{"formula": "orthorhombic hafnium oxide", "sg": "Pca21, #29", "case": "F_O-Si_Hf pair, charge +1, at a 3-fold site of O, C1 symmetry", "xc": "PBEsol at r2SCAN's lattice", "interatomic distance d_Si–O from the defect Si, averaged over 3 adjacent O atoms [angstrom]": 1.642, "shortest F–Hf bond length at the defect [angstrom]": 2.074}